Calculations on the (100) surface of Nb5Sb4 (I4/m) (ending in Sb over Nb) with DFT-r2SCAN yield a γ_surf of 1.07 J/m2.